Computed values

According to r2SCAN with spin–orbit coupling, AgCe2Li3S6 (C2/m, No. 12) has a valence-band spin splitting Δv of 0.00 meV, a valence-band spin-splitting strength αv of 0.00 eV Å, an energy separation of the spin-split conduction bands of 0.00 meV and a spin-splitting parameter α of the conduction band of 0.00 eV Å. According to r2SCAN with spin–orbit coupling, UK4S5 (I4, No. 79) has a valence-band spin splitting Δv of 0.00 meV and an energy separation of the spin-split conduction bands of 11 meV. At the r2SCAN with spin–orbit coupling level, MgCd4O5 (I4/mmm) shows a valence-band spin splitting Δv of 0.00 meV, a valence-band spin-splitting strength αv of 0.00 eV Å, an energy separation of the spin-split conduction bands of 0.00 meV and a spin-splitting parameter α of the conduction band of 0.00 eV Å. According to r2SCAN with spin–orbit coupling, K3RbSb2O5 (Cm, No. 8) has a valence-band spin splitting Δv of 0.00 meV and an energy separation of the spin-split conduction bands of 43 meV. At the r2SCAN with spin–orbit coupling level, Be2LaNaH8 (P-3, No. 147) shows a valence-band spin splitting Δv of 0.00 meV, a valence-band spin-splitting strength αv of 0.00 eV Å, an energy separation of the spin-split conduction bands of 0.00 meV and a spin-splitting parameter α of the conduction band of 0.00 eV Å. According to r2SCAN with spin–orbit coupling, Rb8As2Te (Immm, No. 71) has a valence-band spin splitting Δv of 0.00 meV, a valence-band spin-splitting strength αv of 0.00 eV Å, an energy separation of the spin-split conduction bands of 0.00 meV and a spin-splitting parameter α of the conduction band of 0.00 eV Å. At the r2SCAN with spin–orbit coupling level, C6H14O2S2 (P-1, No. 2) shows a valence-band spin splitting Δv of 0.00 meV, a valence-band spin-splitting strength αv of 0.00 eV Å, an energy separation of the spin-split conduction bands of 0.00 meV and a spin-splitting parameter α of the conduction band of 0.00 eV Å. At the r2SCAN with spin–orbit coupling level, AcYF6 (P42/m, No. 84) shows a valence-band spin splitting Δv of 0.00 meV, a valence-band spin-splitting strength αv of 0.00 eV Å, an energy separation of the spin-split conduction bands of 0.00 meV and a spin-splitting parameter α of the conduction band of 0.00 eV Å. According to r2SCAN with spin–orbit coupling, NbCa2K3O6 (C2/m, No. 12) has a valence-band spin splitting Δv of 0.00 meV, a valence-band spin-splitting strength αv of 0.00 eV Å, an energy separation of the spin-split conduction bands of 0.00 meV and a spin-splitting parameter α of the conduction band of 0.00 eV Å. According to r2SCAN with spin–orbit coupling, AcOF (R-3m, No. 166) has a valence-band spin splitting Δv of 0.00 meV, a valence-band spin-splitting strength αv of 0.00 eV Å, an energy separation of the spin-split conduction bands of 0.00 meV and a spin-splitting parameter α of the conduction band of 0.00 eV Å. At the r2SCAN with spin–orbit coupling level, C30H30N6O4 (P-1, No. 2) shows a valence-band spin splitting Δv of 0.00 meV, a valence-band spin-splitting strength αv of 0.00 eV Å, an energy separation of the spin-split conduction bands of 0.00 meV and a spin-splitting parameter α of the conduction band of 0.00 eV Å. According to r2SCAN with spin–orbit coupling, La2NSeF (C2/m, No. 12) has a valence-band spin splitting Δv of 0.00 meV, a valence-band spin-splitting strength αv of 0.00 eV Å, an energy separation of the spin-split conduction bands of 0.00 meV and a spin-splitting parameter α of the conduction band of 0.00 eV Å. At the r2SCAN with spin–orbit coupling level, 3R-MoSe2 (R3m, No. 160) shows a valence-band spin splitting Δv of 0.00 meV and an energy separation of the spin-split conduction bands of 31 meV. At the r2SCAN with spin–orbit coupling level, ScCdRbCl6 (P-31c, No. 163) shows a valence-band spin splitting Δv of 0.00 meV, a valence-band spin-splitting strength αv of 0.00 eV Å, an energy separation of the spin-split conduction bands of 0.00 meV and a spin-splitting parameter α of the conduction band of 0.00 eV Å. At the r2SCAN with spin–orbit coupling level, ThAuKSe3 (Cmcm, No. 63) shows a valence-band spin splitting Δv of 0.00 meV, a valence-band spin-splitting strength αv of 0.00 eV Å, an energy separation of the spin-split conduction bands of 0.00 meV and a spin-splitting parameter α of the conduction band of 0.00 eV Å. At the r2SCAN with spin–orbit coupling level, C14H14N2O4 (P-1, No. 2) shows a valence-band spin splitting Δv of 0.00 meV, a valence-band spin-splitting strength αv of 0.00 eV Å, an energy separation of the spin-split conduction bands of 0.00 meV and a spin-splitting parameter α of the conduction band of 0.00 eV Å.